DFT results

We ran HSE06 on the Zr-V-In compound Zr$_{2}$VIn (P4/mmm) (keeping the Zr$_{2}$TaIn lattice) and found that its electronic DOS in a window of about ±0.2 eV centered on the Fermi energy is 0.365 states/eV per atom, its DOS spin polarization near E$_{F}$ is -48.28 % and its maximum local spin moment is 2.411 Bohr magnetons.